Calculated properties

- zircon (ZrSiO$_4$), $\mathrm{B_{Si}}$, 1 in 8: LDA total spin moment per cell 1 Bohr magnetons, maximum atom-resolved spin moment 0.172 Bohr magnetons
- BaRuV2O8 in P-3m1, Ta substituting for V, 1 in 6: r²SCAN total spin moment per cell 6 Bohr magnetons, maximum atom-resolved spin moment 1.210 Bohr magnetons
- SeO$_2$ in Pmc2$_1$, No. 26, $\mathrm{Au_{Se}}$ (site 2 of 2), 1 in 8: LDA total spin moment per cell 1 Bohr magnetons, maximum atom-resolved spin moment 0.288 Bohr magnetons
- FrCuCl$_3$ in C2/c, No. 15, $\mathrm{v_{Fr}}$[0], 30-atom cell: PBEsol+SOC (remark: doubtful: the moment doesn't fit the electron count, so bands are partly filled on this k-mesh) total spin moment per cell 6.832 Bohr magnetons, maximum atom-resolved spin moment 0.582 Bohr magnetons, magnitude of the largest atomic orbital magnetic moment 0.059 Bohr magnetons
- zinc-blende ZnO, $\mathrm{Fe_{Zn}}$, 1 in 16: WC (remark: doubtful: the moment doesn't fit the electron count, so bands are partly filled on this k-mesh) total spin moment per cell 4.406 Bohr magnetons, maximum atom-resolved spin moment 3.710 Bohr magnetons
- CaAl$_2$O$_4$ in P2$_1$/m, No. 11, $\mathrm{Nb_{Al}}$ (site 2 of 2), 1 in 8: GGA-PBEsol total spin moment per cell 2 Bohr magnetons
- SrLa$_2$O$_4$ in Fd-3m, No. 227, $\mathrm{Ba_{La}}$, 1 in 8: vdW-DF2 total spin moment per cell 0.993 Bohr magnetons, maximum atom-resolved spin moment 0.189 Bohr magnetons
- 4H(b)-TaSe$_2$, $\mathrm{Ti_{Ta}}$ (site 2 of 2), 1 in 12: r²SCAN+D3(BJ) (remark: doubtful) total spin moment per cell 4.575 Bohr magnetons
- MnI$_4$ in P-1, No. 2, $\mathrm{Mn_{i}}$[0], 30-atom cell: HISS total spin moment per cell 25 Bohr magnetons, maximum atom-resolved spin moment 4.585 Bohr magnetons
- MgMnCr$_4$Se$_8$ in F-43m, No. 216, $\mathrm{v_{Cr}}$[0], 28-atom cell: LDA total spin moment per cell 28 Bohr magnetons, maximum atom-resolved spin moment 4.458 Bohr magnetons
- Sr$_3$IrO$_6$ in P2$_1$/c, No. 14, $\mathrm{K_{Sr}}$ (8-fold site), 1 in 12: r²SCAN (remark: not the ground state) total spin moment per cell 11 Bohr magnetons, maximum atom-resolved spin moment 1.303 Bohr magnetons
- In$_2$Al$_2$N$_3$P in Pm, No. 6, $\mathrm{v_{In}}$[0] (next to 2 N and 2 P), under -2.4% of biaxial strain in the (001) plane (on the ordered crystal's own axes), 32-atom cell: optB88-vdW total spin moment per cell 0.999 Bohr magnetons, maximum atom-resolved spin moment 0.472 Bohr magnetons
- Na2MnSnSe4 in P-4, neutral Na-on-Mn antisite, 32-atom cell: rMS-RPBEl total spin moment per cell 4 Bohr magnetons, maximum atom-resolved spin moment 4.345 Bohr magnetons
- Al8PAs3Sb4 in Pm, neutral Sb vacancy (site 4 of 4), 32-atom cell: vdW-DF-cx (remark: doubtful) total spin moment per cell 0.333 Bohr magnetons, maximum atom-resolved spin moment 0.024 Bohr magnetons
- WGeAs in C2/m, No. 12, $\mathrm{v_{Ge}}$[0], 36-atom cell: LDA total spin moment per cell 0.011 Bohr magnetons, maximum atom-resolved spin moment 0.003 Bohr magnetons
- BiAlO$_3$ in P4mm, No. 99, $\mathrm{Hg_{Al}}$, 1 in 8: HSE (remark: doubtful) total spin moment per cell 0.000 Bohr magnetons, maximum atom-resolved spin moment 0.000 Bohr magnetons
- MgAg$_2$GeS$_4$ in Pmn2$_1$, No. 31, $\mathrm{Sb_{Ge}}$, 1 in 4: LDA total spin moment per cell 0.921 Bohr magnetons, maximum atom-resolved spin moment 0.121 Bohr magnetons
- Ca$_2$RhIn$_3$ in R-3m, No. 166, $\mathrm{Ti_{Ca}}$, 1 in 8: r²SCAN+D3(BJ) (remark: doubtful) total spin moment per cell 1.631 Bohr magnetons
- Y2Sc3InN6 in Pm, neutral Sc vacancy (site 1 of 3), 24-atom cell: PBEsol+SOC (remark: doubtful: the moment doesn't fit the electron count, so bands are partly filled on this k-mesh) total spin moment per cell 0.763 Bohr magnetons, maximum atom-resolved spin moment 0.174 Bohr magnetons, magnitude of the largest atomic orbital magnetic moment 0.003 Bohr magnetons
- SrMnF$_6$ in R-3m, No. 166, $\mathrm{S_{F}}$, 1 in 24: GGA-PBEsol (remark: doubtful: the cell isn't fully relaxed) total spin moment per cell 11 Bohr magnetons, maximum atom-resolved spin moment 2.485 Bohr magnetons
- tetragonal SrTiO$_3$, $\mathrm{Na_{Ti}}$, 1 in 8: OFR2 (remark: doubtful: the moment doesn't fit the electron count, so bands are partly filled on this k-mesh) total spin moment per cell 1.627 Bohr magnetons, maximum atom-resolved spin moment 0.200 Bohr magnetons
- Cd$_2$Hg$_2$Se$_3$Te in R3m, No. 160, $\mathrm{Sb_{Te}}$, 1 in 4: vdW-DF2 (remark: doubtful: the moment doesn't fit the electron count, so bands are partly filled on this k-mesh) total spin moment per cell 0.632 Bohr magnetons, maximum atom-resolved spin moment 0.120 Bohr magnetons
- wolframite-type GaTaO$_4$, $\mathrm{Lu_{Ta}}$, 1 in 8: AM05 total spin moment per cell 2 Bohr magnetons, maximum atom-resolved spin moment 0.500 Bohr magnetons
- GaAlPAs in P3m1, No. 156, $\mathrm{Si_{P}}$, 1 in 9: PBEsol+D3 (remark: doubtful) total spin moment per cell 0.000 Bohr magnetons, maximum atom-resolved spin moment 0.000 Bohr magnetons
- Hf$_2$TiSiO$_8$ in I-4m2, No. 119, $\mathrm{Bi_{Ti}}$, 1 in 4: GGA-PBEsol total spin moment per cell 1 Bohr magnetons, maximum atom-resolved spin moment 0.296 Bohr magnetons
- tetragonal BeAg₂GeSe₄ in No. 82, As atom occupying a Se lattice site (As_Se), on 1 of 16 sublattice sites: PBEsol+D3(BJ) total spin moment per cell 0.928 Bohr magnetons, maximum atom-resolved spin moment 0.157 Bohr magnetons
- CuCrGeS$_4$ in C2/m, No. 12, $\mathrm{S_{Ge}}$[0], 28-atom cell: LDA total spin moment per cell 0.000 Bohr magnetons, maximum atom-resolved spin moment 2.683 Bohr magnetons
- X1-Lu$_2$SiO$_5$, $\mathrm{Zn_{Si}}$, 1 in 4: r²SCAN total spin moment per cell 2 Bohr magnetons, maximum atom-resolved spin moment 0.524 Bohr magnetons
- KInCl3 in R-3, Pb substituting for In (site 2 of 2), 25% Pb: r²SCAN+SOC total spin moment per cell 0.972 Bohr magnetons, maximum atom-resolved spin moment 0.366 Bohr magnetons, magnitude of the largest atomic orbital magnetic moment 0.006 Bohr magnetons
- BaSrMnO$_4$ in I4mm, No. 107, $\mathrm{In_{Mn}}$, 1 in 4: GGA-PBEsol total spin moment per cell 2.011 Bohr magnetons, maximum atom-resolved spin moment 2.409 Bohr magnetons
- La$_2$TaNbO$_8$ in P2, No. 3, $\mathrm{P_{O}}$ (site 1 of 4), 6.25% P: MGGAC total spin moment per cell 0.998 Bohr magnetons, maximum atom-resolved spin moment 0.345 Bohr magnetons
- Mg$_2$SiO$_4$ in P-3m1, No. 164, $\mathrm{Pt_{Mg}}$ (site 2 of 2), 6.25% Pt: GGA-PBEsol total spin moment per cell 2 Bohr magnetons, maximum atom-resolved spin moment 1.214 Bohr magnetons